{"compound": "Ga3PAs2", "space_group": "P3m1", "system": "(11-20) surface, 3.9 Å film", "method": "DFT-PBEsol", "ionization potential [eV]": 5.33}